Calculated properties

formula & case & theory & bond length d_O–Al of the additional bond between the two reacting species [Å] & Mayer bond order (MBO) of the additional O–Al bond linking the reactants & Hirshfeld fragment charge (first reactant) [e] \\
\hline
pre-reactive complex for gas-phase ligand exchange between WO(CH$_3$)Cl$_3$ and Al(CH$_3$)$_3$ to form WO(CH$_3$)$_2$Cl$_2$ and Al(CH$_3$)$_2$Cl & 2S+1 = 1 & ωB97X-V & 2.16 & 0.25 & 0.23 \\